DFT results

TlGd(CO3)2 (space group C2/c); r²SCAN; largest spin moment within a sphere: 6.87 μB
NaCu6InO8 (space group Pm-3); r2SCAN+U; largest spin moment within a sphere: 0.60 μB
MgFeF4 (space group C2/c); r2SCAN+U; largest spin moment within a sphere: 3.48 μB
Ti8CrGa2 (space group Immm); r²SCAN; largest spin moment within a sphere: 1.45 μB
Sc5Co2Sn (space group I4/mcm); r²SCAN; largest spin moment within a sphere: 1.04 μB; best other order less best altermagnet: -18 meV per magnetic atom
CuFe2O2(PO4)2 (space group P21/c); r2SCAN+U; largest spin moment within a sphere: 3.79 μB; best other order less best altermagnet: -6.5 meV per magnetic atom
HfCrGe (space group Pnma); r²SCAN; largest spin moment within a sphere: 2.83 μB; best other order less best altermagnet: -197 meV per magnetic atom
NaLiWCl6 (space group P-31c); r2SCAN+U; largest spin moment within a sphere: 1.28 μB